First-principles data

GeSc$_{2}$Te$_{4}$ [#119]
functional: PBE
lattice constant a: 5.910 Å
lattice constant c: 11.72 Å
density: 5.461 g/cm³
mean distance to the nearest neighbour: 2.911 Å
mean distance from Ge to its 6 nearest neighbours: 2.962 Å

Ni4GeSi3 [Pmm2], As substituting for Si (next to 6 Ni and 4 Si), 16.7% As
functional: r2SCAN
lattice constant a: 3.213 Å
lattice constant b: 6.414 Å
lattice constant c: 4.689 Å
mean distance from the doped site to its 10 nearest neighbours: 2.543 Å
change in volume per atom: 2.549 %

ordered Ba$_{0.5}$Sr$_{0.5}$HfO$_{3}$ [#121]
functional: PBE
lattice constant a: 5.862 Å
lattice constant c: 8.376 Å
density: 7.823 g/cm³
mean distance to the nearest neighbour: 2.225 Å
mean distance from Hf to its 6 nearest neighbours: 2.094 Å

baddeleyite-type TiO2 [P21/c]
functional: PBEsol
lattice constant a: 4.788 Å
lattice constant b: 4.871 Å
lattice constant c: 5.006 Å
density: 4.614 g/cm³
mean distance to the nearest neighbour: 1.917 Å
β of the conventional cell: 100.0 °
measured: density 4.72 g/cm³ (akaogiite)